Computed values

Compound & Functional & Specific interfacial energy [J m⁻²] \\
\hline
PtGe on an AlN (000-1) substrate & r²SCAN & 1.83 \\
Ni5Ga3 on InP(001) & r²SCAN & 0.74 \\
Mg5Ga2 on a Si (100) substrate & r²SCAN & 0.81 \\
Ti3Pt5 on a 4H-SiC (0001) substrate & r²SCAN & 1.63 \\